Calculated properties

hafnium titanium nitride (Hf$_3$TiN) (space group C2/m), dilute Nb dopant by r²SCAN -> E$_{sol}$(Nb) 0.13 eV, heat of solution of niobium at its solubility limit 0.13 eV, lattice volume change per dissolved niobium atom -3.3 Å^3